Simulation summary

InLa3Pd2RhSn2 (Amm2, orthorhombic); r2SCAN; average interband ε₂ between 800 and 2500 nm 26
F8GaHgNa2 (Cmmm, orthorhombic); r2SCAN; hole effective mass along a 6.8 m_e; hole effective mass along the c axis 20 m_e
Ac3O8PrRb4 (R-3m, rhombohedral); r2SCAN; ab-plane hole mass 1.3 m_e; hole effective mass along the c axis 2.9 m_e
Ga4MgMnSe8 (C2, monoclinic); r2SCAN+rVV10; effective electron mass at 7° to the [101] direction 0.28 m_e; effective electron mass at 7° to the [10−1] direction 0.29 m_e; effective electron mass in the b direction 0.33 m_e
Mg2Co5B4 (Fmmm); r2SCAN; slope of ln(magnetic moment) vs. ln(volume) 3.04; B 180 GPa
F4H4NSc (Pnma, orthorhombic); r2SCAN+rVV10; formation energy per atom -2.3 eV atom⁻¹; vs lab value: F4H4NSc (phase not stated): formation enthalpy = -2163 kJ/mol (298 K)
C5H10ClN3 (P21/c, monoclinic); r2SCAN+rVV10; m*_DOS (electrons) 3.4 m_e; effective DOS N_c (T = 300 K) 1.6e+20 cm⁻³; gap to the next-higher conduction band 0.00 eV; hole effective mass m_p* 4.1 m_e; hole density-of-states effective mass 6.1 m_e; valence band effective density of states N_v at 300 K 3.8e+20 cm⁻³
La2NiPt4Sb3 (P-4m2, tetragonal); r2SCAN; distance between the nearest nickel and platinum atoms 2.58 Å; distance between the nearest platinum and antimony atoms 2.58 Å; distance between the nearest lanthanum and antimony atoms 3.45 Å